Computed values

Q: What does r²SCAN+rVV10 give for SnGeAs4Te8 in C2/m, monoclinic?
A: The theoretical density is 6.291 g cm⁻³, the average distance from each atom to its closest neighbor is 2.893 Å, the a is 27.03 Å, the lattice parameter b is 4.131 Å, the c-axis lattice parameter is 7.180 Å and the β (conventional cell) is 95.30 degrees.

Task: estimate the HSE06 result for Si substituting for Al in ScCu4Al in F-43m (1 in 4).
Answer: density of electronic states g(E) within roughly 0.4 eV on either side of the Fermi level 0.221 states/eV per atom

Task: estimate the rVV10 result for ZrSnS4 in Cm, monoclinic.
Answer: volume 23.7 Å3/atom

Q: What does PBEsol give for neutral Nb on the Te site (NbTe) in LiNbTe2 in P63/mmc, hexagonal (32 atoms/cell) (remark: doubtful: the moment doesn't fit the electron count, so bands are partly filled on this k-mesh)?
A: The calculated HOMO-LUMO gap is 0.000 eV.

Q: What does PBEsol give for IrCo2Ni2Al5(110) surface in P4mm, tetragonal (slab thickness = 4.1 Å)?
A: The work function is 4.85 eV.

Q: What does SOGGA give for Pd4CuSn(010) surface in C2/m, monoclinic (slab thickness = 12.9 Å)?
A: The work function is 4.55 eV.

Q: What does PBEsol give for the (010) surface of Hf2NbWC4 in C2/m (4.7 Å film)?
A: The calculated energy band gap is 0.00 eV.

Q: What does HSE06 give for neutral Si on the Ir site (SiIr) (site 1 of 3) in La2Ir3CoSi4 in P-4m2, tetragonal (30 atoms/cell)?
A: The density of electronic states g(E) within roughly 0.4 eV on either side of the Fermi level is 0.287 states/eV per atom.

Task: estimate the LDA result for TiGa6AlAs8 in P1 (far pair) (remark: doubtful: it includes the strain energy of another functional's geometry).
Answer: pair binding energy (negative = bound) -0.232 eV

Q: What does rVV10 give for W-site Fe (FeW) (site 2 of 3) in TaW3Se6Te2 in Pmm2, orthorhombic (sublattice concentration 1/6)?
A: The density of electronic states g(E) within roughly 0.4 eV on either side of the Fermi level is 0.427 states/eV per atom, the spin polarization around the Fermi energy is 25.44 %, the total spin magnetic moment of the cell is 1.867 Bohr magnetons and the maximum site-projected spin moment is 2.051 Bohr magnetons.

Q: What does PBEsol give for CaZrNi2Sb2(11-20) surface in R3m, rhombohedral (slab thickness = 8.7 Å)?
A: The conduction band minimum below the vacuum level is 3.64 eV.

Task: estimate the optB88-vdW result for ZrNb2C3 in Immm, orthorhombic.
Answer: density of electronic states g(E) within roughly 0.2 eV on either side of the Fermi level 0.326 states/eV per atom

Q: What does r²SCAN give for a neutral Ni vacancy (next to 11 Ni and 1 Sb) in Ni8Sb in I4/mmm (27-atom cell)?
A: The density of electronic states g(E) within roughly 0.4 eV on either side of the Fermi level is 1.086 states/eV per atom, the spin polarization around the Fermi energy is -59.84 %, the total spin magnetic moment of the cell is 11.33 Bohr magnetons and the maximum site-projected spin moment is 0.749 Bohr magnetons.

Q: What does HISS+SOC give for the (100) surface of AlSb in P42/mnm (18.7 Å film)?
A: The conduction band minimum below the vacuum level is 4.70 eV.
In experiments on AlSb (zincblende, F-43m), the electron affinity is 3.65 eV.

Q: What does r²SCAN give for ZnIn2GeO6 in R3, rhombohedral?
A: The a is 5.272 Å and the c-axis lattice parameter is 13.93 Å.

Task: estimate the r²SCAN result for neutral Ni on the Pt site (NiPt) in CoPtNi2 in I-4m2, tetragonal (32 atoms/cell).
Answer: density of electronic states g(E) within roughly 0.4 eV on either side of the Fermi level 0.976 states/eV per atom, spin polarization around the Fermi energy -70.91 %, total spin magnetic moment of the cell 31.27 Bohr magnetons and maximum site-projected spin moment 2.060 Bohr magnetons

Q: What does HLE16 give for tetragonal scheelite BVO(101) surface in I41/a, tetragonal (slab thickness = 4.7 Å)?
A: The calculated energy band gap is 3.06 eV.

Q: What does PBEsol give for the (100) surface of Co4Ni8Cu in C2/m (7.7 Å film)?
A: The net spin moment is 0.94 Bohr magnetons per atom.

Task: estimate the PBEsol result for the (110) surface of MgHfIr2 in Fm-3m (4.5 Å film) (remark: doubtful).
Answer: density of electronic states g(E) within roughly 0.2 eV on either side of the Fermi level 0.372 states/eV per atom

Task: estimate the HSE06 result for Al-site Zn (ZnAl) (next to 8 Al and 4 Nb) in Ti2NbAl5 in I4/mmm, tetragonal (sublattice concentration 1/25).
Answer: density of electronic states g(E) within roughly 0.4 eV on either side of the Fermi level 0.404 states/eV per atom

Task: estimate the HSE06 result for MgGeAsP in I212121, orthorhombic.
Answer: volume 23.2 Å3/atom

Task: estimate the r²SCAN result for BaSrRu2Ir2O12 in C2 (remark: doubtful).
Answer: mean nearest-neighbour (NN) distance of strontium for a coordination number of 6 2.598 Å and mean nearest-neighbour (NN) distance of barium for a coordination number of 6 2.643 Å

Q: What does r²SCAN+D3(BJ) give for an ultrathin sheet of TiSn3S3Se5 in Pm, monoclinic (1L)?
A: The heat of formation is -0.60 eV atom⁻¹.

Task: estimate the HISS result for NaCuC2(110) surface in P4/mmm, tetragonal (slab thickness = 10.5 Å) (remark: doubtful: it includes the strain energy of another functional's geometry).
Answer: surface energy 0.18 J m-2